DFT results

r2SCAN on r2SCAN+rVV10 geometries run on bare NiAl(110), C atom (bonded to 2 H, C and Ga; C-C 1.52 Å, C-Ga 2.10 Å; one of 2 alike) of intact adsorbed GaEt3, coverage 1.08 per nm² (remark: at best metastable, as a reacted form is lower) finished: net Bader charge of the carbon atom in the ground state = -0.43 e, Bader charge on core-ionised C, counting the hole's positive charge = -1.22 e, adsorbate Bader electron gain in the core-hole state (overstates charge transfer) = 0.56
r2SCAN on r2SCAN+rVV10 geometries run on pristine surface of amorphous InGaZnO4, C atom (in C6H16NSi; bonded to 3 H and C; one of 4 alike) of reacted SiH3(NiPr2) (split into C6H16NSi (on Ga and O) and H (on Zn)), adsorbate coverage of 0.86 per nm² (remark: one small patch, and a learned potential made the glass; other products may be lower) finished: net Bader charge of the carbon atom in the ground state = 0.01 e, Bader charge on core-ionised C, counting the hole's positive charge = -1.10 e, adsorbate Bader electron gain in the core-hole state (overstates charge transfer) = 0.13, initial-state ΔBE(C 1s) range across like atoms (max − min) = 0.41 eV
r2SCAN run on 4H-carborundum, P_C-H_i, 4H polytype, charge 0, on the C site with 4 Si at 1.89 Å, atom: C with 4 Si at 1.86 to 1.89 Å, 2.3 Å from the defect finished: net Bader charge on C in the ground state = -2.72 e, shift in the QTAIM atomic charge of C from its value in the defect-free crystal = 0.01 e
r2SCAN on r2SCAN+rVV10 geometries run on dried non-crystalline SiO2 with strained, surface-exposed Si and free OH at an areal density of 1.4 nm⁻², C atom (bonded to 3 H and Si; one of 3 alike) of intact adsorbed SiHMe3, adsorbate coverage of 0.69 per nm² (remark: one small patch, and a learned potential made the glass; the surface is metastable, as it has a lower form; at best metastable, as a reacted form is lower) finished: net Bader charge of the carbon atom in the ground state = -0.79 e, Bader charge on core-ionised C, counting the hole's positive charge = -1.40 e, adsorbate Bader electron gain in the core-hole state (overstates charge transfer) = 0.08, initial-state ΔBE(C 1s) range across like atoms (max − min) = 0.37 eV
r2SCAN on r2SCAN+rVV10 geometries run on hydroxyl-terminated α-Al2O3(0001) at a bridging OH coverage of 15.3 nm⁻², C atom (bonded to 3 H and N; one of 4 alike) of intact adsorbed Zr(NEtMe)4, adsorbate coverage of 0.73 per nm² finished: net Bader charge of the carbon atom in the ground state = 0.34 e, Bader charge on core-ionised C, counting the hole's positive charge = -0.79 e, adsorbate Bader electron gain in the core-hole state (overstates charge transfer) = 0.08, initial-state ΔBE(C 1s) range across like atoms (max − min) = 0.50 eV
r2SCAN on r2SCAN+rVV10 geometries run on pristine molybdenum (110) substrate, C atom (bonded to H and 2 C, and to 3 Mo of the surface) of intact adsorbed Pt(MeCp)Me3, adsorbate coverage of 0.89 per nm² (remark: partly dissociated, with a bond stretched by over 18%) finished: net Bader charge of the carbon atom in the ground state = -0.42 e, Bader charge on core-ionised C, counting the hole's positive charge = -1.25 e, adsorbate Bader electron gain in the core-hole state (overstates charge transfer) = 0.77
r2SCAN on r2SCAN+rVV10 geometries run on NH2- and NH-covered beta-phase Si3N4(0001) (6.0 and 6.0 per nm², respectively), C atom (in C7H13HfN2; bonded to H, 2 C and Hf; one of 5 alike) of the adsorbed product of the step N-Hf(C5H5)(NMe2)2* + NH3 → N-Hf(C5H5)(NH2)(NMe2)* + HNMe2 (earlier: HfCp(NMe2)3 binds at N-H and loses NMe2 as HNMe2), adsorbate coverage of 0.67 per nm² (remark: the product may have lower forms) finished: net Bader charge of the carbon atom in the ground state = -0.09 e, Bader charge on core-ionised C, counting the hole's positive charge = -1.28 e, adsorbate Bader electron gain in the core-hole state (overstates charge transfer) = 0.14, initial-state ΔBE(C 1s) range across like atoms (max − min) = 0.12 eV
r2SCAN on r2SCAN+rVV10 geometries run on pristine aluminum (111) substrate, C atom (bonded to 2 H, C and S) of intact adsorbed EtSH, adsorbate coverage of 0.91 per nm² finished: net Bader charge of the carbon atom in the ground state = -0.10 e, Bader charge on core-ionised C, counting the hole's positive charge = -1.05 e, adsorbate Bader electron gain in the core-hole state (overstates charge transfer) = 0.65
r2SCAN on r2SCAN+rVV10 geometries run on Ir(111), with a quarter layer of O in fcc hollows (2×2), C atom (in C2H5O; bonded to 3 H and C) of reacted Si(OEt)4 (split into C6H15O3Si (on Ir and O) and C2H5O (on Ir)), coverage 0.98 per nm² (remark: other products may be lower) finished: net Bader charge of the carbon atom in the ground state = 0.00 e, Bader charge on core-ionised C, counting the hole's positive charge = -1.11 e, adsorbate Bader electron gain in the core-hole state (overstates charge transfer) = 0.44
r2SCAN on r2SCAN+rVV10 geometries run on pristine RuAl(110), C atom (bonded to 3 H and C; one of 2 alike) of intact adsorbed tricarbonyl(2,3-dimethylbutadiene)ruthenium, adsorbate coverage of 1.00 per nm² (remark: at best metastable, as a reacted form is lower; the hole is probably overscreened in this small cell; a charge-transfer final state, so the main line may lie higher) finished: Bader charge on core-ionised C, counting the hole's positive charge = -1.12 e, adsorbate Bader electron gain in the core-hole state (overstates charge transfer) = 0.77
r2SCAN on r2SCAN+rVV10 geometries run on hydroxylated monoclinic ZrO2(-111), with 4.5 bridging OH per nm², C atom (bonded to H and 2 C) of intact adsorbed acetylacetone (enol), coverage 0.75 per nm² (remark: at best metastable, as a reacted form is lower; a bond of the surface opens) finished: net Bader charge of the carbon atom in the ground state = 0.12 e, Bader charge on core-ionised C, counting the hole's positive charge = -1.22 e, adsorbate Bader electron gain in the core-hole state (overstates charge transfer) = 0.20
r2SCAN on r2SCAN+rVV10 geometries run on monoclinic HfO2(-111) hydroxylated to 2.3 bridged and 2.3 terminal OH groups/nm², C atom (bonded to H, C and N; 2.6 Å above the adsorbate-free surface's top heavy atom) of intact adsorbed imidazole, adsorbate coverage of 0.76 per nm² finished: net Bader charge of the carbon atom in the ground state = 0.33 e, Bader charge on core-ionised C, counting the hole's positive charge = -0.76 e, adsorbate Bader electron gain in the core-hole state (overstates charge transfer) = 0.12
r2SCAN on r2SCAN+rVV10 geometries run on clean Si(100)-p(2×2) surface with asymmetric dimers, C atom (bonded to 2 H, C and S) of intact adsorbed BuSH, adsorbate coverage of 0.85 per nm² finished: net Bader charge of the carbon atom in the ground state = -0.14 e
r2SCAN on r2SCAN+rVV10 geometries run on gaseous 1,4-di-tert-butyl-1,4-diazabutadiene (tBu-dad), C atom (bonded to H, N and C; one of 2 alike), isolated molecule finished: net Bader charge of the carbon atom in the ground state = 0.71 e, Bader charge on core-ionised C, counting the hole's positive charge = -0.57 e
r2SCAN on r2SCAN+rVV10 geometries run on pristine TiN(100), C atom (bonded to 3 H and C) of intact adsorbed EtSH, adsorbate coverage of 0.86 per nm² (remark: the hole is probably overscreened in this small cell) finished: Bader charge on core-ionised C, counting the hole's positive charge = -1.17 e, adsorbate Bader electron gain in the core-hole state (overstates charge transfer) = 0.66
r2SCAN on r2SCAN+rVV10 geometries run on adsorbate-free cubic-phase TaN(100) with structural distortion, C atom (in CH3In; bonded to 3 H and In) of reacted InMe3 (split into CH3In (on Ta) and 2 × CH3 (on Ta)), adsorbate coverage of 0.65 per nm² (remark: the thin slab distorts; the surface is metastable, as it has a lower form; other products may be lower) finished: net Bader charge of the carbon atom in the ground state = -0.45 e